Simulation summary

Li2ScMnSe4 (space group P2/m) by r²SCAN+rVV10 => DOS within ~0.4 eV of EF 0.230 states/eV per atom, electron spin polarization in an energy window around EF 91.58 %, largest local magnetic moment (spin contribution) 4.029 μ_B
Zr2SnPtTe8 (space group P3m1) by r²SCAN+D3(BJ) => DOS within ~0.4 eV of EF 0.296 states/eV per atom
CaPdNiP2 (space group F222) by r²SCAN => DOS within ~0.4 eV of EF 0.447 states/eV per atom
V6CN5 (space group Amm2), on the lattice of Ta6CN5 by N12 => DOS within ~0.4 eV of EF 0.361 states/eV per atom
Ni5AuSn6 (space group R-3), -2.25% biaxial strain in the (0001) plane, other dimensions held by HSE => DOS within ~0.4 eV of EF 0.347 states/eV per atom, energy relative to the unstrained structure 15.36 meV/atom, mean in-plane stress (negative in compression) -6.536 GPa
Hf8Rh2AgAu (space group I4/mmm), -2% biaxial strain in the (110) plane by HSE => DOS within ~0.4 eV of EF 0.440 states/eV per atom, energy relative to the unstrained structure 11.04 meV/atom, mean in-plane stress (negative in compression) -4.398 GPa
Nb8Ta3W (space group C2/m) by TM => DOS within ~0.4 eV of EF 1.290 states/eV per atom, mixing energy relative to Nb2W and Nb2Ta in the I4/mmm structure 4.537 meV/atom
Zr3NbTi4Ge4 (space group Amm2) by HISS => DOS within ~0.4 eV of EF 0.602 states/eV per atom
HfReSn2S8 (space group C2/m) by HSE => DOS within ~0.4 eV of EF 0.326 states/eV per atom
SrIn2 (space group Imma) by HSE => DOS within ~0.4 eV of EF 0.307 states/eV per atom
Ni3Pd3In2Sn4 (space group Imm2) by optB88-vdW => DOS within ~0.4 eV of EF 0.421 states/eV per atom
Ru2IrZn6Pd3 (space group Cmmm) by vdW-DF-C09 => DOS within ~0.4 eV of EF 0.683 states/eV per atom
Pt3Pd3Ag3InGa2 (space group Cmm2) by GGA-PBEsol => DOS within ~0.4 eV of EF 0.284 states/eV per atom, VRH shear modulus G 50.29 GPa, Hill Young's modulus EH 137.2 GPa, highest Γ-point phonon frequency of the simulation cell 215.2 cm-1, mixing energy relative to PtPdAgGa and PtPdAgIn in the P4mm structure 21.57 meV/atom, isotropic Poisson ratio (VRH) 0.364
orthorhombic iron tetraboride by GGA-PBEsol => DOS within ~0.4 eV of EF 0.356 states/eV per atom, VRH shear modulus G 196.7 GPa, Hill Young's modulus EH 481.8 GPa, isotropic Poisson ratio (VRH) 0.225, longitudinal wave speed cL in a polycrystal 10.89 km/s, polycrystalline shear wave velocity 6.485 km/s
SrScPt2Zn (space group F222) by HSE => DOS within ~0.4 eV of EF 0.438 states/eV per atom
Ba4MgZn3Al2 (space group Cm) by r²SCAN+SOC => DOS within ~0.4 eV of EF 0.633 states/eV per atom, mixing energy relative to Ba2Zn2Al and Ba2Mg2Al in the Immm structure 5.795 meV/atom
Ba4In3Ga3Si2 (space group Imm2) by r²SCAN+SOC => DOS within ~0.4 eV of EF 0.478 states/eV per atom
Ba2Sr2InGa3Al4 (space group I4mm), +1.5% shear strain between [110] and [001] by GGA-PBEsol => DOS within ~0.4 eV of EF 0.367 states/eV per atom, energy relative to the unstrained structure 0.465 meV/atom, shear component of the stress tensor 0.372 GPa
Ni2SnGe3 (space group Pn-3m) by r²SCAN (remark: doubtful) => DOS within ~0.4 eV of EF 0.333 states/eV per atom
Si5C (space group P-6m2), -3% uniaxial strain along [1-100], other dimensions held by HSEsol => DOS within ~0.4 eV of EF 0.084 states/eV per atom, energy relative to the unstrained structure 9.409 meV/atom, uniaxial stress σ (positive in tension) -5.899 GPa
FeCu5Pt2 (space group I4/mmm) by GGA-PBEsol (remark: not the ground state) => DOS within ~0.4 eV of EF 0.578 states/eV per atom, electron spin polarization in an energy window around EF -48.81 %, VRH shear modulus G 76.23 GPa, Hill Young's modulus EH 202.8 GPa, highest Γ-point phonon frequency of the simulation cell 259.8 cm-1, largest local magnetic moment (spin contribution) 3.007 μ_B
Y2ScRh3Ni6 (space group C2/m) by r²SCAN+rVV10 => DOS within ~0.4 eV of EF 0.743 states/eV per atom, electron spin polarization in an energy window around EF -41.12 %, largest local magnetic moment (spin contribution) 0.602 μ_B, mixing energy relative to ScRhNi2 and YRhNi2 in the P4/mmm structure 6.582 meV/atom
Pd10ZnAg (space group C2/m) by optB86b-vdW => DOS within ~0.4 eV of EF 1.281 states/eV per atom
SmAg2In (space group I4/mmm) by HSE => DOS within ~0.4 eV of EF 0.777 states/eV per atom, largest local magnetic moment (spin contribution) 5.234 μ_B